{"compound": "hexagonal Ag2Cu3Al3", "space_group": "P-6m2, no. 187", "method": "DFT-PBEsol", "calculated energy gap [eV]": 0.00}